TlBiO2 (C2/c, no. 15) by DFT (r2SCAN) => average volume per atom 21.9 Å³/atom
Cs5GeSbAs2 (Pnma, no. 62) by hybrid DFT (HSE06) => formation energy -0.45 eV/atom
RhTe2 (Pnma, no. 62) by DFT-PBEsol => B0 80 GPa
Li4MgZn12Ga12 (I-43m, no. 217) by DFT (r2SCAN) => hyperbolic bandwidth 0.00 eV, chroma C* 1, lightness in CIE L*a*b* colour space 91, redness (a*) 0.00, b* component in CIE L*a*b* color space -1, minimum plasma energy over polarizations 4.16 eV
AlSi3C3N (P3m1), temperature: 300 by Boltzmann equation in the hybrid HSE06 => orientationally averaged κph at T = 300 K from the BTE with HSE06 force constants 324.86 W m-1 K-1, HSE06 Boltzmann-transport lattice thermal conductivity κl along the poorest-conducting direction at 300 K 232.69 W m-1 K-1, κL anisotropy (max/min) at 300 K from the HSE06 phonon BTE 1.59, mean ratio of phonon linewidth to phonon frequency at 300 K from the Boltzmann equation with HSE06 force constants 0.15 %, relative coherence contribution to the lattice thermal conductivity at 300 K (BTE, HSE06) 0.04 %
ZrAl3C3 (P63/mmc, no. 194) by DFT (r2SCAN) => D_calc 4.23 g/cm3, decomposition energy (negative if stable) 27 meV/atom, cohesive energy of the solid 6.06 eV/atom, DOS(EF) 0.13 per eV per atom
CuAsS2 (Pnma, no. 62) by r2SCAN+rVV10 => modulus of elasticity in shear 31 GPa, elastic modulus 75 GPa
MnFe2CrO6 (P1, no. 1) by r2SCAN+U with independent particles and r2SCAN+U's gap, at long wavelengths => independent-particle birefringence Δn in the long-wavelength limit 0.114, long-wavelength refractive index (IPA) 2.70
ordered MgHf0.5Zr1.5N3(01-14) slab (P3m1, no. 156) by DFT (r2SCAN) => surface energy 1.81 J/m2
CrBS3 (R-3c), temperature: 300 by Boltzmann equation in r2SCAN+rVV10 => ⟨Γ/ω⟩ (phonon BTE, r2SCAN, 300 K) 0.59 %, fraction of the phonon thermal conductivity carried by interband tunneling at 300 K (r2SCAN BTE) 1.28 %
BaAu2SiSe4 (I222) by DFT (r2SCAN) => B0 30 GPa
BaSe2 (C2/c) by hybrid DFT (HSE06) => computed VBM–CBM gap 1.64 eV
CdGaAsS (Pmn21), wavelength: 530, thickness: 600, diameter: 10, bias: 0.5, gap: HSE06, bands: semilocal by a photodiode's simulation (drift-diffusion, with HSE06's gap and AMSET on r2SCAN's bands) => PD bandwidth 74.39 GHz, quantum efficiency at a wavelength of 530 nm 94 %, bandwidth-efficiency product 69.98 GHz, saturation current density J_sat 11462.7 A/cm²
PrTa2Si2C (P4/mmm, no. 123) by DFT (r2SCAN) => average volume per atom 17.4 Å³/atom
CaPdSi3(1 1 2) slab (I4mm, no. 107) by DFT-PBEsol => surface energy 1.05 J/m2
LiN3 (Pa-3, no. 205) by DFT (r2SCAN) => computed VBM–CBM gap 4.90 eV